Q: What does rev-vdW-DF2 give for the reaction Co(iPr-dad)* → Co(CH3CH(CH3)NCHCHNC(CH3)CH3)* + H* on Al/Co-terminated CoAl(110) (iPr-dad: 1,4-diisopropyl-1,4-diazabutadiene) (remark: this method missed its lab check)?
A: The reaction barrier measured from the adsorbed reactant is 0.12 eV.

Q: What does optB88-vdW//rev-vdW-DF2 give for the reaction Ir(CH2CHCCH2)(Cp)* → Ir(Cp)* + CH2CHCCH2* on Ir(111) (remark: the same calculation in rev-vdW-DF2 missed its lab check)?
A: The reaction barrier measured from the adsorbed reactant is 0.11 eV.

Q: What does RPBE//rev-vdW-DF2 give for the reaction Rh(acac)(cod)* → Rh(cyclo[CH2CH2CHCHCH2CHCHCH])(acac)* + H* on Rh(111) precovered with 5.7 NH per nm² (1.57 nm² cell, acac: acetylacetonate, cod: 1,5-cyclooctadiene) (remark: the reactant is unbound in this method, so this means little)?
A: The reaction barrier measured from the adsorbed reactant is 3.74 eV.

Task: estimate the rev-vdW-DF2 result for NH$_{2}$* → NH* + H* on the Si-terminated NiSi$_{2}$(111) surface (remark: this method missed its lab check).
Answer: reaction barrier measured from the adsorbed reactant 1.62 eV

Q: What does optB88-vdW//rev-vdW-DF2 give for the reaction Co(tmeda)* → Co* + tmeda* on Si-terminated CoSi2(111) precovered with 16.1 Si per nm² (1.12 nm² cell, tmeda: tetramethylethylenediamine) (remark: the same calculation in rev-vdW-DF2 missed its lab check on clean surfaces' barriers)?
A: The reaction barrier measured from the adsorbed reactant is 1.06 eV, the reverse E$_{a}$ relative to isolated adsorbed products is 0.31 eV and the change in apparent activation energy relative to the clean surface, both measured from the gas phase is 1.10 eV.

Task: estimate the r²SCAN+rVV10//rev-vdW-DF2 result for the reaction (Cp)* → CHCHCHCHCH* on Ru(0001) (remark: the same calculation in rev-vdW-DF2 missed its lab check).
Answer: reaction barrier measured from the adsorbed reactant 0.92 eV

Q: What does optB88-vdW//rev-vdW-DF2 give for H–N bond scission in NH* to give H* and N* on Al-terminated γ-TiAl(110) (remark: the same calculation in rev-vdW-DF2 missed its lab check)?
A: The reaction barrier measured from the adsorbed reactant is 0.96 eV.

Task: estimate the RPBE//rev-vdW-DF2 result for MoOF* dissociation to MoO* + F* at the (321) surface of molybdenum.
Answer: reaction barrier measured from the adsorbed reactant 0.45 eV

Q: What does optB88-vdW//rev-vdW-DF2 give for the HfSi(210) surface reaction SiBr$_{2}$CH$_{3}$* → SiBrCH$_{3}$* + Br* (Si-terminated slab, cell edges b < c < a) (remark: the same calculation in rev-vdW-DF2 missed its lab check)?
A: The reaction barrier measured from the adsorbed reactant is 0.06 eV.

Task: estimate the optB88-vdW//rev-vdW-DF2 result for CH$_{3}$N* → CH$_{3}$* + N* on Ru/Si-terminated RuSi(110) with the CsCl structure (remark: the same calculation in rev-vdW-DF2 missed its lab check).
Answer: reaction barrier measured from the adsorbed reactant 1.89 eV

Q: What does RPBE//rev-vdW-DF2 give for the reaction NHNH* → NHN* + H* on Hf/N-terminated HfN(100) (remark: the program warned about an electronic state)?
A: The reaction barrier measured from the adsorbed reactant is 1.33 eV and the TS energy vs. gas-phase reactant is -1.09 eV.

Q: What does RPBE//rev-vdW-DF2 give for the reaction MoH(Cp)* → MoH* + (Cp)* on Mo/N-terminated β-Mo2N(001) (remark: only an estimate, as no saddle converged)?
A: The reaction barrier measured from the adsorbed reactant is 1.96 eV.

Task: estimate the rev-vdW-DF2 result for *SiIN(CH$_{3}$)$_{2}$ → *N(CH$_{3}$)$_{2}$ + *SiI on the Si-terminated (112) facet of tetragonal-phase WSi$_{2}$ (remark: this method missed its lab check).
Answer: reaction barrier measured from the adsorbed reactant 0.08 eV

Task: estimate the RPBE//rev-vdW-DF2 result for the dissociation step *CH$_{2}$NH → *CH$_{2}$ + *NH on the Al-terminated (001) facet of theta-phase CuAl$_{2}$.
Answer: reaction barrier measured from the adsorbed reactant 1.45 eV and TS energy vs. gas-phase reactant -0.44 eV

Task: estimate the optB88-vdW//rev-vdW-DF2 result for bond cleavage in adsorbed SiClN(CH$_{3}$)$_{2}$ yielding SiN(CH$_{3}$)$_{2}$* + Cl* on the Mo/Si termination of tetragonal MoSi$_{2}$(110) (remark: the same calculation in rev-vdW-DF2 missed its lab check).
Answer: reaction barrier measured from the adsorbed reactant 0.37 eV

Q: What does RPBE//rev-vdW-DF2 give for NbI$_{4}$* → NbI$_{3}$* + I* on the Si-terminated NbSi$_{2}$(10-12) surface (remark: the surface itself rearranges)?
A: The reaction barrier measured from the adsorbed reactant is 0.19 eV.

Task: estimate the optB88-vdW//rev-vdW-DF2 result for Al(C$_{2}$H$_{5}$)I* → Al(C$_{2}$H$_{5}$)* + I* on the Al-terminated Al$_{3}$Ti(110) surface (remark: the same calculation in rev-vdW-DF2 missed its lab check; the top lies below the separated reactants or products).
Answer: reaction barrier measured from the adsorbed reactant 0.06 eV

Task: estimate the rev-vdW-DF2 result for the reaction Ir(C2H4)(Cp)* → Ir(C2H4)* + (Cp)* on Al/Ir-terminated IrAl(110) (remark: this method missed its lab check).
Answer: reaction barrier measured from the adsorbed reactant 0.76 eV

Q: What does optB88-vdW//rev-vdW-DF2 give for Cl atom transfer from adsorbed SiCl2CH3 to the Si-terminated C54-TiSi2(111) surface, leaving SiClCH3* (remark: the same calculation in rev-vdW-DF2 missed its lab check)?
A: The reaction barrier measured from the adsorbed reactant is 0.16 eV.

Task: estimate the r²SCAN+rVV10//rev-vdW-DF2 result for the decomposition of adsorbed C$_{6}$H$_{6}$ to an adsorbed CCHCHCHCHCH ring and an adsorbed hydrogen atom on W(110) (remark: the same calculation in rev-vdW-DF2 missed its lab check).
Answer: reaction barrier measured from the adsorbed reactant 0.91 eV and TS energy vs. gas-phase reactant -2.04 eV

Task: estimate the r²SCAN+rVV10//rev-vdW-DF2 result for CH$_{3}$CHCHC(a) → CH$_{3}$CCHC(a) + H(a) on CoSi(100)-Co/Si (remark: the same calculation in rev-vdW-DF2 missed its lab check; the slab's lower magnetic state isn't used).
Answer: reaction barrier measured from the adsorbed reactant 0.73 eV

Task: estimate the RPBE//rev-vdW-DF2 result for the reaction CHCCHCHCC* → CHCCH* + CHCC* on Si-terminated IrSi(011) (axes b < a < c).
Answer: reaction barrier measured from the adsorbed reactant 2.14 eV

Task: estimate the rev-vdW-DF2 result for decomposition of adsorbed Al(CH$_{3}$)Cl to adsorbed AlCl and adsorbed CH$_{3}$ on Al/Rh-terminated RhAl(110) (remark: this method missed its lab check).
Answer: reaction barrier measured from the adsorbed reactant 0.42 eV

Q: What does r²SCAN+rVV10//rev-vdW-DF2 give for Si$_{2}$H$_{6}$(ads) → 2 SiH$_{3}$(ads) on PtSi(011) (Si termination, cell axes b < a < c) (remark: the same calculation in rev-vdW-DF2 missed its lab check)?
A: The reaction barrier measured from the adsorbed reactant is 0.48 eV and the TS energy vs. gas-phase reactant is 0.11 eV.